Calculated properties

PBE+D3(BJ) predicts that Pt4S3Se3Te2 in Pm (+3% uniaxial strain along [100]) has a cell volume per atom of 20.4 Å³/atom.
r²SCAN predicts that TaNb2C3 in Immm has a cell volume per atom of 11.2 Å³/atom.